rhombohedral Al₃GaSb₃As [R3m, rhombohedral] by MACE-MPA-0 (machine-learned potential) => average volume per atom 28 Å3/atom